DFT results

According to r²SCAN shifted to the HSE06 gap + spin-orbit coupling, RbPbClF$_{2}$ (#63) has a RI at 589 nm (along a) of 1.77, a refractive index at 589 nm for light polarized along b of 1.77 and a refractive index at 589 nm for light polarized along c of 1.80.
At the r²SCAN shifted to the HSE06 gap level, Ca$_{2}$Cd$_{3}$O$_{5}$ (#12) shows a refractive index at 589 nm nearly parallel to a* of 2.14, a refractive index at 589 nm for light polarized along b of 2.15 and a n(589 nm) at 4° from c of 2.15.
At the r²SCAN shifted to the HSE06 gap level, Na$_{4}$H$_{2}$O (#55) shows a RI at 589 nm (along a) of 1.69, a refractive index at 589 nm for light polarized along b of 1.71 and a refractive index at 589 nm for light polarized along c of 1.65.
According to r²SCAN shifted to the HSE06 gap, Cs$_{2}$HAsO$_{4}$·2H$_{2}$O (#14) has a n(589 nm) at 6° from c of 1.58, a refractive index at 589 nm for light polarized along b of 1.59 and a refractive index at 589 nm nearly parallel to a* of 1.60.
According to r²SCAN shifted to the HSE06 gap, Li7N2I (R3m) has an ordinary refractive index at 589 nm of 2.20 and a refractive index at 589 nm for light polarized along c of 2.23.
At the r²SCAN+U shifted to the HSE06 gap level, Cs$_{2}$VF$_{4}$ (#139) shows an ordinary refractive index at 589 nm of 1.59 and a refractive index at 589 nm for light polarized along c of 1.60.
According to r²SCAN shifted to the HSE06 gap, KGe3TaO9 (P-6c2) has an ordinary refractive index at 589 nm of 1.72 and a refractive index at 589 nm for light polarized along c of 1.75.
According to r²SCAN+rVV10 shifted to the HSE06 gap, CsInCl2F2 (P4/mmm) has an ordinary refractive index at 589 nm of 1.61 and a refractive index at 589 nm for light polarized along c of 1.70.
At the r²SCAN+rVV10 shifted to the HSE06 gap level, C$_{15}$H$_{11}$NO$_{4}$S (#2) shows a n(589 nm) at 60° from c of 1.57, a n (λ = 589 nm, E at 20° to b) of 2.08 and a refractive index n at 25° from [100] (λ = 589 nm) of 2.24.
At the r²SCAN shifted to the HSE06 gap level, Rb$_{3}$Y$_{2}$InO$_{6}$ (#12) shows a refractive index at 589 nm normal to the ab plane of 1.84, a RI at 589 nm (along a) of 1.91 and a refractive index at 589 nm for light polarized along b of 1.91.
According to r²SCAN shifted to the HSE06 gap, CsGd(SO$_{4}$)$_{2}$ (#155) has an ordinary refractive index at 589 nm of 1.54 and a refractive index at 589 nm for light polarized along c of 1.56.
According to r²SCAN+rVV10 shifted to the HSE06 gap, RbCeZnTe$_{3}$ (#63) has a RI at 589 nm (along a) of 2.57, a refractive index at 589 nm for light polarized along b of 2.41 and a refractive index at 589 nm for light polarized along c of 2.58.